* Ti2CoNiSi4 [Pm]: HSE06 E_f -0.54 eV/atom
* Al3B3N4P2 [P3m1]: PET-MAD-S 1.6 (machine-learned potential) (remark: doubtful: it includes the strain energy of another functional's geometry) E_f -0.63 eV/atom
* Co4PtNi5 [C2/m]: SevenNet-0 (machine-learned potential) E_f 0.01 eV/atom
* Zr5NbC5 (zirconium niobium carbide) [C2/m]: optB88-vdW (remark: doubtful: it includes the strain energy of another functional's geometry) E_f -0.89 eV/atom